When Na2Pb2S3 (space group P-3m1) is calculated with r2SCAN+rVV10, the density is 5.33 g/cm³, the energy above competing phases is 111 meV/atom and the cohesive energy is 3.34 eV/atom. We ran DFT-PBEsol on μ-Co7Nb6 and found that its density is 9.36 g/cm³, its energy above competing phases is 6 meV/atom and its states at Fermi level is 1.18 per eV per atom. We ran DFT-r2SCAN on alpha-Ta2C (space group P-3m1, #164) and found that its density is 14.99 g/cm³, its cohesive energy is 8.54 eV/atom and its states at Fermi level is 0.21 per eV per atom. In experiments on it, the density is 15.05 g/cm³ (Mo2C type, x-ray). In experiments on Ta2C (hexagonal), the cohesive energy is 8.58 eV per atom (atomization energy from thermochemical data at 298 K). We ran DFT-r2SCAN on AuCd7Ag16Si8O32 (space group P1, #1) and found that its density is 6.59 g/cm³, its energy above competing phases is 67 meV/atom and its cohesive energy is 4.33 eV/atom. When La2Sb (space group I4/mmm, #139) is calculated with r2SCAN+rVV10, the density is 6.81 g/cm³, the energy above competing phases is -36 meV/atom, the cohesive energy is 4.84 eV/atom and the states at Fermi level is 0.91 per eV per atom. When it is measured, the density is 6.87 g/cm³ (298 K, X-ray density). When Cd2TiO4 (space group Pbam) is calculated with DFT-r2SCAN, the density is 6.70 g/cm³, the energy above competing phases is 50 meV/atom and the cohesive energy is 4.73 eV/atom. We ran DFT-r2SCAN on Zr4Sb2O11 (space group C2/c, #15) and found that its density is 5.07 g/cm³, its energy above competing phases is 101 meV/atom and its cohesive energy is 6.43 eV/atom. We ran r2SCAN+U+rVV10 on Mn7Sb10O18Cl8 (space group P-1) and found that its density is 4.62 g/cm³ and its energy above competing phases is -3 meV/atom. We ran r2SCAN0 on Y8Al7SbO24 (space group P-1) and found that its density is 5.50 g/cm³ and its energy above competing phases is 125 meV/atom. When Ba8HfZr7O24 (space group I4/mmm) is calculated with DFT-r2SCAN, the density is 6.44 g/cm³, the energy above competing phases is 0 meV/atom and the cohesive energy is 6.87 eV/atom. We ran r2SCAN+rVV10 on Sm5CsTe8 (space group C2/m, #12) and found that its density is 5.84 g/cm³ and its energy above competing phases is 27 meV/atom. When Ga5Cu3Y2 (space group Ibam, #72) is calculated with DFT-r2SCAN, the density is 6.96 g/cm³, the energy above competing phases is -21 meV/atom, the cohesive energy is 3.95 eV/atom and the states at Fermi level is 0.35 per eV per atom.